DFT results

When LuScSi2O7 in C2 is calculated with DFT (PBEsol), the hole effective mass (harmonic mean over directions) is 3.099 m0.
When a sheet of CdI2-type MgI2 in P-3m1 (3 layers) is calculated with DFT-LDA, the hole effective mass (harmonic mean over directions) is 0.891 m0.